Simulation summary

GFN1-xTB (tight binding) run on PtNi₂Si₄ (R-3m) finished: elastic stiffness coefficient c44 = 29.55 GPa, Poisson's ratio (Voigt–Reuss–Hill average) = 0.353, speed of sound (longitudinal, polycrystalline) = 4.302 km s⁻¹, polycrystalline transverse sound velocity = 2.050 km s⁻¹, Debye temperature derived from elastic moduli = 276.7 K
MACE-MPA-0 (machine-learned potential) run on FeInF₆ (R-3) (remark: not the ground state) finished: elastic stiffness coefficient c44 = 40.04 GPa, Poisson's ratio (Voigt–Reuss–Hill average) = 0.031, speed of sound (longitudinal, polycrystalline) = 4.071 km s⁻¹, polycrystalline transverse sound velocity = 2.833 km s⁻¹, Debye temperature derived from elastic moduli = 366.5 K
SevenNet-0 (machine-learned potential) run on SrCaSi (P4₂/mmc) finished: elastic stiffness coefficient c44 = 7.76 GPa, Poisson's ratio (Voigt–Reuss–Hill average) = 0.336, speed of sound (longitudinal, polycrystalline) = 4.396 km s⁻¹, polycrystalline transverse sound velocity = 2.184 km s⁻¹, Debye temperature derived from elastic moduli = 226.4 K
PET-OMat-S (machine-learned potential) run on InYAl₄ (P-3m1) finished: elastic stiffness coefficient c44 = 5.50 GPa, Poisson's ratio (Voigt–Reuss–Hill average) = 0.403